First-principles data

compound, space group, method, result
IrMnO6, C2, r²SCAN+rVV10, effective mass of electrons in the layer plane 1.9 m_0; DOS effective mass md* of the conduction band 7.6 m_0; effective density of states in the conduction band at 300 K 5.3e+20 cm⁻³; energy difference from the first conduction band to the next with the same spin 0.02 eV; hole effective mass 4.8 m_0; in-plane hole effective mass 3.9 m_0
C5H2N2O6U, C2/c, r²SCAN+rVV10, effective mass of electrons in the layer plane 8.2 m_0; DOS effective mass md* of the conduction band 13 m_0; effective density of states in the conduction band at 300 K 1.1e+21 cm⁻³; CB1–CB2 separation 0.00 eV; hole effective mass 31 m_0; in-plane hole effective mass 22 m_0
PdSO3, P2_1/m, r²SCAN+rVV10, effective mass of electrons in the layer plane 0.31 m_0; DOS effective mass md* of the conduction band 1.4 m_0; effective density of states in the conduction band at 300 K 4e+19 cm⁻³; CB1–CB2 separation 0.17 eV; hole effective mass 1.5 m_0; in-plane hole effective mass 1.2 m_0
NpCl2F2, P-1, r²SCAN+rVV10, effective mass of electrons in the layer plane 44 m_0; DOS effective mass md* of the conduction band 22 m_0; effective density of states in the conduction band at 300 K 2.6e+21 cm⁻³; energy difference from the first conduction band to the next with the same spin 0.06 eV; hole effective mass 7.6 m_0; in-plane hole effective mass 5.2 m_0
V3OF11, Pc, r²SCAN+U+rVV10, effective mass of electrons in the layer plane 3.7 m_0; DOS effective mass md* of the conduction band 7.3 m_0; effective density of states in the conduction band at 300 K 4.9e+20 cm⁻³; energy difference from the first conduction band to the next with the same spin 0.01 eV; hole effective mass 11 m_0; in-plane hole effective mass 7.4 m_0
HfSeS, P21/m, r²SCAN+rVV10, effective mass of electrons in the layer plane 0.53 m_0; DOS effective mass md* of the conduction band 1.6 m_0; effective density of states in the conduction band at 300 K 5e+19 cm⁻³; CB1–CB2 separation 0.00 eV; hole effective mass 0.61 m_0; in-plane hole effective mass 0.84 m_0
TlTcCl4, P-1, r²SCAN+rVV10, effective mass of electrons in the layer plane 2.3 m_0; DOS effective mass md* of the conduction band 2.4 m_0; effective density of states in the conduction band at 300 K 9.5e+19 cm⁻³; energy difference from the first conduction band to the next with the same spin 0.06 eV; hole effective mass 3.2 m_0; in-plane hole effective mass 3.1 m_0
SiSe2, P21/c, r²SCAN+rVV10, effective mass of electrons in the layer plane 0.79 m_0; DOS effective mass md* of the conduction band 1.0 m_0; effective density of states in the conduction band at 300 K 2.6e+19 cm⁻³; CB1–CB2 separation 0.15 eV; hole effective mass 1.6 m_0; in-plane hole effective mass 1.3 m_0
Ti3OCl7, Cm, r²SCAN+U+rVV10, effective mass of electrons in the layer plane 43 m_0; DOS effective mass md* of the conduction band 24 m_0; effective density of states in the conduction band at 300 K 3e+21 cm⁻³; energy difference from the first conduction band to the next with the same spin 0.01 eV; hole effective mass 17 m_0; in-plane hole effective mass 12 m_0
Sr(OH)2·H2O, Pmc2_1, r²SCAN+rVV10, effective mass of electrons in the layer plane 0.50 m_0; DOS effective mass md* of the conduction band 0.50 m_0; effective density of states in the conduction band at 300 K 8.9e+18 cm⁻³; CB1–CB2 separation 1.80 eV; hole effective mass 3.9 m_0; in-plane hole effective mass 2.7 m_0
C14H8Ag2N8, P-1, r²SCAN+rVV10, effective mass of electrons in the layer plane 1.4 m_0; DOS effective mass md* of the conduction band 1.7 m_0; effective density of states in the conduction band at 300 K 5.6e+19 cm⁻³; CB1–CB2 separation 1.41 eV; hole effective mass 3.3 m_0; in-plane hole effective mass 8.4 m_0
GaSeI, Pca2_1, r²SCAN+rVV10, effective mass of electrons in the layer plane 0.42 m_0; DOS effective mass md* of the conduction band 0.44 m_0; effective density of states in the conduction band at 300 K 7.3e+18 cm⁻³; CB1–CB2 separation 0.27 eV; hole effective mass 1.4 m_0; in-plane hole effective mass 1.0 m_0
GdO4N, Aem2, r²SCAN+rVV10, effective mass of electrons in the layer plane 3.2 m_0; DOS effective mass md* of the conduction band 3.5 m_0; effective density of states in the conduction band at 300 K 1.7e+20 cm⁻³; energy difference from the first conduction band to the next with the same spin 0.20 eV; hole effective mass 3.2 m_0; in-plane hole effective mass 2.3 m_0
PdS2, C2/m, r²SCAN+rVV10, effective mass of electrons in the layer plane 0.35 m_0; DOS effective mass md* of the conduction band 0.93 m_0; effective density of states in the conduction band at 300 K 2.2e+19 cm⁻³; CB1–CB2 separation 0.10 eV; hole effective mass 0.76 m_0; in-plane hole effective mass 1.1 m_0
ThK2Br8, C2/m, r²SCAN+rVV10, effective mass of electrons in the layer plane 11 m_0; DOS effective mass md* of the conduction band 14 m_0; effective density of states in the conduction band at 300 K 1.3e+21 cm⁻³; CB1–CB2 separation 1.61 eV; hole effective mass 1.8 m_0; in-plane hole effective mass 5.7 m_0
NaC3H2O3N3·H2O, P-1, r²SCAN+rVV10, effective mass of electrons in the layer plane 5.3 m_0; DOS effective mass md* of the conduction band 7.3 m_0; effective density of states in the conduction band at 300 K 4.9e+20 cm⁻³; CB1–CB2 separation 0.11 eV; hole effective mass 18 m_0; in-plane hole effective mass 20 m_0
BiFrCl14, P1, r²SCAN+rVV10, effective mass of electrons in the layer plane 36 m_0; DOS effective mass md* of the conduction band 16 m_0; effective density of states in the conduction band at 300 K 1.7e+21 cm⁻³; CB1–CB2 separation 0.09 eV; hole effective mass 11 m_0; in-plane hole effective mass 9.2 m_0
Bi4RuBr2, C2/m, r²SCAN+rVV10, effective mass of electrons in the layer plane 0.84 m_0; DOS effective mass md* of the conduction band 0.92 m_0; effective density of states in the conduction band at 300 K 2.2e+19 cm⁻³; CB1–CB2 separation 0.28 eV; hole effective mass 3.2 m_0; in-plane hole effective mass 2.1 m_0
PbNaKS2, C2/m, r²SCAN+rVV10, effective mass of electrons in the layer plane 0.39 m_0; DOS effective mass md* of the conduction band 0.56 m_0; effective density of states in the conduction band at 300 K 1.1e+19 cm⁻³; CB1–CB2 separation 1.04 eV; hole effective mass 2.6 m_0; in-plane hole effective mass 3.4 m_0
GeTaF7, P2_1, r²SCAN+rVV10, effective mass of electrons in the layer plane 10 m_0; DOS effective mass md* of the conduction band 9.1 m_0; effective density of states in the conduction band at 300 K 6.9e+20 cm⁻³; CB1–CB2 separation 0.00 eV; hole effective mass 5.0 m_0; in-plane hole effective mass 6.0 m_0
C4H3CuI2N2, P2_1/c, r²SCAN+rVV10, effective mass of electrons in the layer plane 2.8 m_0; DOS effective mass md* of the conduction band 6.4 m_0; effective density of states in the conduction band at 300 K 4.1e+20 cm⁻³; CB1–CB2 separation 0.00 eV; hole effective mass 4.8 m_0; in-plane hole effective mass 4.6 m_0
CdH10C8O12, P-1, r²SCAN+rVV10, effective mass of electrons in the layer plane 3.4 m_0; DOS effective mass md* of the conduction band 7.2 m_0; effective density of states in the conduction band at 300 K 4.8e+20 cm⁻³; CB1–CB2 separation 0.37 eV; hole effective mass 2.1 m_0; in-plane hole effective mass 1.4 m_0
C8H10KNO6S, P-1, r²SCAN+rVV10, effective mass of electrons in the layer plane 3.6 m_0; DOS effective mass md* of the conduction band 6.0 m_0; effective density of states in the conduction band at 300 K 3.7e+20 cm⁻³; CB1–CB2 separation 0.07 eV; hole effective mass 27 m_0; in-plane hole effective mass 19 m_0
C7H17NaO10, P2_1, r²SCAN+rVV10, effective mass of electrons in the layer plane 6.0 m_0; DOS effective mass md* of the conduction band 10 m_0; effective density of states in the conduction band at 300 K 8e+20 cm⁻³; CB1–CB2 separation 0.06 eV; hole effective mass 30 m_0; in-plane hole effective mass 33 m_0